| compound | functional | V/N [Å3/atom] |
|---|---|---|
| defect chalcopyrite mercury selenogallate | revTPSS | 26.1 |